formula & symmetry & system & measured & theory & formation energy from the elements [eV per atom] \\
\hline
lithium hexafluoroarsenate(V) & R-3, No. 148 & - & - & r2SCAN0 & -2.67 \\
AlCuLi4Se4 & Pmmn, No. 59 & - & - & r2SCAN+rVV10 & -1.12 \\
PbAuBa & P-6m2, No. 187 & - & - & r²SCAN & -0.72 \\
ReNa2O4Cl & P-4, No. 81 & - & - & r²SCAN & -1.87 \\
Au2SeO4 & I41/a, No. 88 & NM calculation & - & GGA-PBE & -0.20 \\
Mn2Sr2O5 & Pbam, No. 55 & - & - & r2SCAN+U & -2.61 \\
Ir4Mn2YSi2 & I4/mmm, No. 139 & - & - & r²SCAN & -0.85 \\
CeCo4B4-type Rh4LuB4 & - & - & - & r²SCAN & -0.62 \\
Na2AuAs & P41 & - & - & r²SCAN & -0.49 \\
ZnN2H4Te & P21, No. 4 & - & - & GGA-PBE & -0.20 \\
PtIrB2 & P-6m2, No. 187 & - & - & r²SCAN & -0.11 \\
Ba2YWO6 & Fm-3m & - & - & r²SCAN & -3.12 \\
vanadium(II) oxide & Pmmn, No. 59 & - & VO (face-centred cubic, Fm-3m): formation enthalpy -431.8 kJ/mol (298 K) & r2SCANh & -2.53 \\
In2La & Imma, No. 74 & NM calculation & - & r²SCAN & -0.67 \\
MnHfTaO6 & P42nm & - & - & GGA-PBE & -2.67 \\
MoNbB & Cmcm, No. 63 & - & - & r²SCAN & -0.56 \\
MoAlBa2O6 & Fm-3m, No. 225 & - & - & r²SCAN & -2.89 \\
gamma-Al12Mg17 & - & - & formation enthalpy -110 kJ/mol (α-Mn type) & r²SCAN & -0.02 \\
FeMnCsN2 & I-4m2, No. 119 & - & - & r²SCAN & -0.34 \\
Ti6Ga2Al & P63/mmc & - & - & r²SCAN & -0.42 \\
PdMnSr2Si & Cmcm, No. 63 & - & - & GGA-PBE & -0.41 \\
ZnPdGd2 & Fm-3m, No. 225 & - & - & GGA-PBE & -0.58 \\
Sn2Pt2U & P4/nmm, No. 129 & - & - & r²SCAN & -0.64 \\
Cu6BaSi2 & P4/mmm, No. 123 & - & - & r2SCAN+rVV10 & -0.12 \\